Computed values

tetragonal Co-Pt-Ni-Al compound CoPtNi2Al4 (No. 139), neutral point defect V_Al, supercell size: 32 atoms, reference: pure elements; PET-OMat-S (machine-learned potential); energy of formation: 2.03 eV
tetragonal Nb-Au compound Nb3Au2 (No. 139), point defect Mn_Au, 1-in-10 replacement; HSE06; density of states within about 0.4 eV of the Fermi energy: 0.488 states/eV per atom; spin polarisation near the Fermi level: -2.18 %; total magnetization of the cell: 4.4 μB; largest local spin magnetic moment μ_spin: 4.251 μB
orthorhombic cesium silver niobium sulfide (Cs2AgNbS4) (No. 70), (010) facet, slab thickness = 14.1 Å; HISS+SOC; EA: 2.44 eV
monoclinic cobalt palladium hafnium germanide (Co3Pd3HfGe4) (No. 6); PBEsol; V/N: 14.1 Å³/atom
hexagonal Mg-Ir-Pt-Sn compound Mg4IrPtSn2 (No. 187); LDA; density of states within about 0.4 eV of the Fermi energy: 0.219 states/eV per atom
Ta3V2Mo3 (Immm), (010) surface, 4.5 Å film; HSE06 (remark: doubtful: it includes the strain energy of another functional's geometry); specific surface energy: 2.98 J/m2
Cr-Rh compound CrRh2, (010) film, film thickness ca. 14 Å, Miller–Bravais indices {10-10} in the hexagonal parent, Ir substitution at the outermost Rh positions; r2SCAN; electron work function: 5.52 eV
monoclinic Ga4Al4N5As3 (No. 8); WC; density of states within about 0.4 eV of the Fermi energy: 0.081 states/eV per atom
orthorhombic lutetium vanadium oxide (LuVO3) (No. 62), (001) facet, slab thickness = 10.3 Å; HSE06 (remark: doubtful: it includes the strain energy of another functional's geometry); specific surface energy: 1.61 J/m2
monoclinic Rb2ThCl2I4 (No. 12), neutral point defect V_Cl, supercell size: 36 atoms; r2SCAN; total magnetization of the cell: 1 μB; largest local spin magnetic moment μ_spin: 0.415 μB
orthorhombic Y4AsP2Sb (No. 65); PET-MAD-S 1.6 (machine-learned potential); formation enthalpy: -1.71 eV atom⁻¹
trigonal barium vanadium cobalt oxide (BaV2CoO8) (No. 147), (11-20) facet, slab thickness = 7.7 Å; r2SCAN+rVV10; EA: 6.33 eV
monoclinic chromium aluminum indium selenide (Cr2AlInSe6) (No. 8); rev-vdW-DF2; directional harmonic mean hole mass ⟨1/m_h*⟩⁻¹: 0.518 m_e; largest local spin magnetic moment μ_spin: 2.967 μB; formation energy referenced to the Cmc21 phases of CrAlSe3 and CrInSe3: 9.455 meV/atom
tetragonal strontium iron phosphide (SrFe2P2) (No. 139), (101) facet, slab thickness = 10.7 Å; r2SCAN (remark: doubtful); density of states within about 0.2 eV of the Fermi energy: 0.413 states/eV per atom; spin polarisation near the Fermi level: -16.28 %; largest local spin magnetic moment μ_spin: 2.110 μB
Zr2Cu2Ga3 (P21/m), neutral Cu-on-Ga antisite (3-fold site), 28-atom cell; HSE06; density of states within about 0.4 eV of the Fermi energy: 0.392 states/eV per atom
monoclinic gold aluminum sulfide (AuAlS2) (No. 13), (010) facet, slab thickness = 7.1 Å; r2SCAN+rVV10; computed electronic band gap: 1.81 eV
tetragonal magnesium palladium platinum boride (Mg2Pd2Pt4B) (No. 139); HSE06; density of states within about 0.4 eV of the Fermi energy: 0.300 states/eV per atom
tetragonal Fe-Co-Pt compound Fe5Co3Pt2 (No. 123), (110) facet, slab thickness = 7.7 Å; HISS (remark: doubtful: it includes the strain energy of another functional's geometry); specific surface energy: 2.24 J/m2
tetragonal Ca-Ir-Pt-Al compound Ca2IrPt3Al4 (No. 115), neutral point defect Ne_i, supercell size: 30 atoms; r2SCAN; density of states within about 0.4 eV of the Fermi energy: 0.377 states/eV per atom
Al4AsSb3 (I-42m), neutral As vacancy, 32-atom cell; LDA (remark: doubtful); total magnetization of the cell: 0.003 μB; largest local spin magnetic moment μ_spin: 0.001 μB
orthorhombic cesium uranium zirconium telluride (CsUZrTe5) (No. 51), neutral point defect V_Cs, supercell size: 32 atoms, reference: pure elements; PBEsol; energy of formation: 2.75 eV
trigonal indium(I) selenide (In2Se) (No. 164); PBEsol; V/N: 26.0 Å³/atom
tetragonal Sr-Co-Ga compound SrCoGa5 (No. 123); PBEsol; density of states within about 0.4 eV of the Fermi energy: 0.418 states/eV per atom
hexagonal Hf2CSi (No. 194); PBEsol; V/N: 15.1 Å³/atom